Computed values

Crystal  System  Method  Remark  Result
the aqueous reaction Si(OH)3(OCH2CH3) + H3PO4 → CH3CH2OH + Si(OH)3(OP(O)(OH)2)  undissociated molecules at 1 mol/L in pure water, no explicit solvent  r2SCAN-D4/SMD//B3LYP-D4  checked against only a few measurements  Gibbs energy of reaction at 25 °C -2.0 kJ/mol
reaction H2O + Se(GeH3)(GeH2OH) → SeH(GeH3) + GeH2(OH)2 in aqueous solution  undissociated molecules at 1 mol/L in pure water, no explicit solvent  LC-ωPBE-D3(BJ)/SMD//B3LYP-D4  checked against only a few measurements  Gibbs energy of reaction at 25 °C 17.6 kJ/mol
reaction HCl + Si(OH)3(OSc(OH)2(H2O)) → Si(OH)4 + ScCl(OH)2(H2O) in aqueous solution  undissociated molecules at 1 mol/L in pure water, no explicit solvent  r2SCAN-D4/SMD//B3LYP-D4  checked against only a few measurements  Gibbs energy of reaction at 25 °C -52.8 kJ/mol
reaction HF + Si(OH)3(Si(SiH3)3) → SiF(OH)3 + SiH(SiH3)3 in aqueous solution  undissociated molecules at 1 mol/L in pure water, no explicit solvent  ωB97M-V/SMD//B3LYP-D4  checked against only a few measurements; the continuum hydrates HF too weakly  Gibbs energy of reaction at 25 °C -147.4 kJ/mol; electronic energy of reaction -132.7 kJ/mol
the aqueous reaction HF + Ga(OH)2(NHGaCl2(H2O))(H2O) → Ga(OH)2(NH2)(H2O) + GaFCl2(H2O)  undissociated molecules at 1 mol/L in pure water, no explicit solvent  ωB97M-V/C-PCM//B3LYP-D4  checked against only a few measurements  Gibbs energy of reaction at 25 °C -27.8 kJ/mol
aqueous reaction Si(OH)3(OC(O)(CH3)) + H3PO4 → CH3COOH + Si(OH)3(OP(O)(OH)2)  undissociated molecules at 1 mol/L in pure water, no explicit solvent  PBE0-D3(BJ)/SMD//B3LYP-D4  checked against only a few measurements  Gibbs energy of reaction at 25 °C -17.9 kJ/mol
the aqueous reaction H14N6Si4 (SMILES N[Si]1(N)N[SiH2]N[SiH2]N[SiH2]N1) + H2O → Si(OH)(NH2)2(NHSiH2NHSiH2NHSiH2NH2)  undissociated molecules at 1 mol/L in pure water, no explicit solvent  ωB97M-V/C-PCM//B3LYP-D4  checked against only a few measurements  Gibbs energy of reaction at 25 °C -19.3 kJ/mol
reaction H2O2 + Cd(OH)(SeH)(H2O)2 → H2O + Cd(OH)(OSeH)(H2O)2 in aqueous solution  undissociated molecules at 1 mol/L in pure water, no explicit solvent  LC-ωPBE-D3(BJ)/SMD//B3LYP-D4  checked against only a few measurements  Gibbs energy of reaction at 25 °C -124.3 kJ/mol
reaction H2O + Si(OH)3(SiF3) → SiHF3 + Si(OH)4 in aqueous solution  undissociated molecules at 1 mol/L in pure water, no explicit solvent  ωB97M-V/C-PCM//B3LYP-D4  checked against only a few measurements  Gibbs energy of reaction at 25 °C -141.8 kJ/mol
the aqueous reaction Si(CH3)2(NH2)(NHSiH3) + H2O2 → Si(CH3)2(NH2)(OOH) + SiH3(NH2)  undissociated molecules at 1 mol/L in pure water, no explicit solvent  ωB97M-V/C-PCM//B3LYP-D4  checked against only a few measurements  Gibbs energy of reaction at 25 °C -33.0 kJ/mol